Calculated properties

| formula | system | theory | remark | ²⁵Mg isotropic hyperfine coupling constant [MHz] | anisotropic ²⁵Mg hyperfine coupling constant b (A∥ = a + 2b) [MHz] |
|---|---|---|---|---|---|
| MgO | Li-on-Mg substitution paired with a N-on-O substitution, charge +3, spin 1/2, about Cs symmetry, nucleus: Mg with 6 O at 2.03 to 2.38 Å, 3.3 Å from the atom with the most spin, mean of 2 alike | r2SCAN on HSE06 geometries | the isotropic part lacks core polarization | -0.42 | -0.22 |